DFT results

| Formula | Space group | System | Method | Strain energy Es [meV/atom] | Mean in-plane normal stress in the tension-positive convention [GPa] |
|---|---|---|---|---|---|
| Hf2TiS3Se3 | P3m1 | +1.2% biaxial strain in the (0001) plane | PBE+D3(BJ) | 2.784 | 1.788 |